Calculated properties

Be2STe (I-42d) was studied in GAM (remark: doubtful), where its electron effective mass equals 0.39 m_0.